At the harmonic transition-state theory on rev-vdW-DF2 level, the reaction Ir(hfac)(CO)2* → Ir(CO)2* + hfac* on Ir(111) precovered with 11.2 Al per nm² (1.61 nm² cell, hfac: hexafluoroacetylacetonate) (remark: this method missed its lab check on clean surfaces' barriers; the surface itself rearranges; the search may have missed a lower arrangement of the layer; the saddle is mainly another motion than the bond's breaking; may be too fast, as any rise to the separated fragments isn't counted; further bonds break past the saddle) shows a log10 of the reaction probability per collision from the gas (300 °C) of 0.0.
At the harmonic transition-state theory on RPBE//rev-vdW-DF2 level, the reaction HCOOH* → HCO* + OH* on Ru(0001) precovered with 9.8 O per nm² (1.02 nm² cell) (remark: the barrier may be too high, as the path starts above the reactants' lowest state; the layer rearranges into a higher form than its reference, and a lower one may exist; any barrier to entering the layer is left out) shows a log10 of the reaction probability per collision from the gas (300 °C, if the layer doesn't block it) of -14.4.
At the harmonic transition-state theory on r2SCAN+rVV10//rev-vdW-DF2 level, the splitting of an adsorbed O2 molecule into 2 O adatoms on O-precovered Rh(211), initial O coverage 7.5 nm⁻² (surface cell area 1.07 nm²) (remark: the same calculation in rev-vdW-DF2 missed its lab check on clean surfaces' barriers; the layer rearranges into a higher form than its reference, and a lower one may exist; any barrier to entering the layer is left out; no saddle, as the path falls straight to the products; the slab's lower magnetic state isn't used) shows a log10 of the reaction probability per collision from the gas (300 °C, if the layer doesn't block it) of 0.0.
According to harmonic transition-state theory on rev-vdW-DF2, the reaction CH3OH* → CH2OH* + H* on Mo(110) precovered with 1.7 C6H6 per nm² (1.75 nm² cell) (remark: this method missed its lab check on clean surfaces' barriers; any barrier to entering the layer is left out) has a log10 of the reaction probability per collision from the gas (300 °C, if the layer doesn't block it) of -2.4.
At the harmonic transition-state theory on RPBE//rev-vdW-DF2 level, SiH2I2* → SiH2I* + I* over Si-terminated NbSi2(10-12) in the presence of 3.9 N(CH3)2 per nm² (surface cell area 1.53 nm²) (remark: the layer rearranges into a higher form than its reference, and a lower one may exist; any barrier to entering the layer is left out; only an estimate, as no saddle converged) shows a log10 of the reaction probability per collision from the gas (300 °C, if the layer doesn't block it) of -27.1.